First-principles data

| compound | case | method | remark | result |
|---|---|---|---|---|
| organosilica glass (SiCOH) with equimolar CH3 and Si (model composition Si22C22O33H66) | reaction Si-O + HBr → Si-Br + H-O of one molecule with one Si-O bond, minimum encountered when sampling such bonds | r²SCAN on r²SCAN+rVV10 geometries | the same calculation in r2SCAN+rVV10 missed its lab check on reaction energies; the glass is a bond-switching model | reaction energy (from the free gas and the empty glass, negative if favourable) -0.02 eV |
| low-density amorphous InGaZnO4 (5.24 g/cm³) | O atom (neighbours Ga at 1.84 Å (which has 3 O), Zn at 1.88 Å (4 O), In at 2.15 Å (6 O), In at 2.61 Å (7 O); 2.95 Å from the defect) at an O vacancy (charge +1; the missing O was bonded to 1 In, 2 Ga and 1 Zn; nearest metals Ga at 1.8 Å, Ga at 1.9 Å, In at 2.7 Å, Zn at 2.9 Å and Zn at 3.7 Å) | r2SCAN | not checked against measurements; a learned potential made the glass; this form is never the stable one in HSE06 | isotropic ¹⁷O hyperfine coupling -47.8 MHz; principal ¹⁷O hyperfine value (smallest in size) -36.2 MHz; principal ¹⁷O hyperfine value (middle in size) -36.4 MHz; principal ¹⁷O hyperfine value (largest in size) -70.8 MHz |